Sr₂SnBiP (P2₁/m) by r2SCAN+rVV10 -> volume 33.9 A^3/atom
KYSiSe4 (P21) by r2SCAN+rVV10 -> volume 27.4 A^3/atom